{"formula": "Mn2Co5Pt", "sg": "P4mm", "xc": "PBEsol", "V/N [Å^3/atom]": 11.7}
{"formula": "orthorhombic LaSeBr", "sg": "Pnma, orthorhombic", "xc": "HSE06", "density [g/cm3]": 5.974, "mean nearest-neighbour distance [Å]": 3.031, "lattice parameter a [Å]": 7.788, "unit-cell edge length b [Å]": 4.483, "lattice parameter c [Å]": 9.481, "average distance from the Br site to its 12 nearest neighbors [Å]": 3.424}